Simulation summary

formula  symmetry  case  theory  remark  result
Cs₄Tl₂Rh₂BrCl₁₁  P4mm  far pair  TM  doubtful: it includes the strain energy of another functional's geometry  E(pair) − E(isolated defects) 0.053 eV
MoNCl3  P-1  -  rVV10  -  calculated largest gap near EF 1.511 eV; calculated energy gap between occupied and unoccupied states 1.511 eV
NaMnSi2O6  C2/c  neutral O vacancy (site 1 of 3), 40-atom cell, from the pure elements  DFT (r2SCAN)  -  formation energy E_f 5.45 eV
Cu₂HgSiS₄  Pmn2₁  Te-on-Si substitution, 1 in 4  r2SCAN+rVV10  -  substitution energy 3.65 eV
Ge₇SSe₂Te₄  Cm  neutral Ge on the Se site (3-fold site), 42-atom cell  hybrid DFT (HSE06)  -  calculated largest gap near EF 0.449 eV
YGaGe  P3m1  (112̄0) surface plane, 6.2 Å film  DFT (r2SCAN)  -  calculated VBM–CBM gap 0.00 eV
FeIr₃  P4/mmm  Y-on-Ir substitution (site 2 of 2), 1 in 24  SOGGA  -  average DOS within approximately ±0.4 eV of the Fermi level 1.084 states/eV per atom; spin polarisation in the vicinity of the Fermi level 1.91 %; net magnetic moment of the simulation cell (spin only) 0.196 μ_B; largest local magnetic moment (spin contribution) 2.307 μ_B
CdZn₃S₃Se  Cm  (010) surface plane, 5.9 Å film  DFT (r2SCAN)  -  electron affinity 3.49 eV
V₄Mo  R3̄m  (0001) surface plane, 4.3 Å film  DFT (LDA)  doubtful  work function 3.90 eV
Cu2ZrS3  -  neutral S vacancy (next to 2 Cu and 2 Zr) in a sheet, 36-atom cell  DFT (r2SCAN)  doubtful  valence band maximum below the vacuum level 5.40 eV
HfTiZrNi4Si4  Imm2  -  PET-OMat-S (machine-learned potential)  -  transverse sound velocity vt of the polycrystalline aggregate 3.735 km/s; Debye temperature (elastic) 514.8 K
NiAs-type nickel(II) sulfide  -  -  DFT (PBEsol)  -  average DOS within approximately ±0.2 eV of the Fermi level 0.626 states/eV per atom